{"compound": "Cs3AuPb4", "space_group": "Pmmn", "method": "DFT (r2SCAN)", "mass per unit volume [g/cm3]": 6.47, "energy relative to competing phases [meV per atom]": -34, "cohesion energy [eV per atom]": 2.49}
{"compound": "manganese tetraphosphide (MnP4)", "space_group": "Cc", "method": "DFT (r2SCAN)", "mass per unit volume [g/cm3]": 4.10, "energy relative to competing phases [meV per atom]": -71, "cohesion energy [eV per atom]": 3.70, "experimental value": "MnP4 (monoclinic, eight-layer stacking variant, C2/c): density 4.09 g/cm³ (directly measured density)"}
{"compound": "Pb5O2F6", "space_group": "P1", "method": "DFT-PBE", "mass per unit volume [g/cm3]": 6.79, "energy relative to competing phases [meV per atom]": 43, "cohesion energy [eV per atom]": 4.09}
{"compound": "Rh2MgU", "space_group": "Fm-3m", "method": "DFT (r2SCAN)", "mass per unit volume [g/cm3]": 10.97, "energy relative to competing phases [meV per atom]": 110, "cohesion energy [eV per atom]": 5.05, "DOS(EF) [per eV per atom]": 1.15}
{"compound": "neodymium monophosphide (NdP)", "space_group": "Fm-3m", "method": "r²SCAN+rVV10", "mass per unit volume [g/cm3]": 5.69, "energy relative to competing phases [meV per atom]": -246, "DOS(EF) [per eV per atom]": 0.08, "experimental value": "density 5.94 g/cm³ (X-ray)"}
{"compound": "disodium tetraborate (Na2B4O7)", "space_group": "C2", "method": "DFT (r2SCAN)", "mass per unit volume [g/cm3]": 2.36, "energy relative to competing phases [meV per atom]": 100, "cohesion energy [eV per atom]": 6.00, "experimental value": "Na2B4O7 (phase not stated): density 2.4 g/cm³ (glassy solid)"}
{"compound": "Re4GdSi2", "space_group": "P4_2/mnm", "method": "DFT (r2SCAN)", "mass per unit volume [g/cm3]": 14.16, "energy relative to competing phases [meV per atom]": -89, "cohesion energy [eV per atom]": 6.70, "DOS(EF) [per eV per atom]": 0.52}
{"compound": "NaKB2S4", "space_group": "P-1", "method": "DFT (r2SCAN)", "mass per unit volume [g/cm3]": 2.12, "energy relative to competing phases [meV per atom]": 74, "cohesion energy [eV per atom]": 4.16}
{"compound": "CuFe5O8", "space_group": "F-43m", "method": "r²SCAN+U", "mass per unit volume [g/cm3]": 5.21, "energy relative to competing phases [meV per atom]": 56}
{"compound": "Mn3Li5P4", "space_group": "P-42m", "method": "DFT (r2SCAN)", "mass per unit volume [g/cm3]": 2.76, "energy relative to competing phases [meV per atom]": 20, "cohesion energy [eV per atom]": 3.33, "DOS(EF) [per eV per atom]": 0.33}
{"compound": "AlTa3C2 MAX phase", "method": "DFT (r2SCAN)", "mass per unit volume [g/cm3]": 12.43, "energy relative to competing phases [meV per atom]": -15, "DOS(EF) [per eV per atom]": 0.07, "experimental value": "density 12.2 g/cm³ (theoretical density from lattice parameters)"}
{"compound": "GaFeAs2O8", "space_group": "P2/m", "method": "r²SCAN+U", "mass per unit volume [g/cm3]": 5.76, "energy relative to competing phases [meV per atom]": 40}